Q: What does r2SCAN give for tetragonal Ra$_2$AuInO$_4$ (P4/mmm)?
A: The theoretical smallest direct gap is 1.982 eV.

Q: What does LDA give for cubic MgTiIrTl (F$\bar{4}$3m)?
A: The theoretical smallest direct gap is 0.972 eV.

Task: estimate the mBJ result for chalcopyrite zinc germanium arsenide (I$\bar{4}$2d).
Answer: theoretical smallest direct gap 1.056 eV
When ZnGeAs2 (I-42d) is measured, the band gap is 1.15 eV (chalcopyrite, 300 K).

Q: What does HSE06 give for tetragonal B$_7$NP$_6$ (I$\bar{4}$m2)?
A: The theoretical smallest direct gap is 1.265 eV.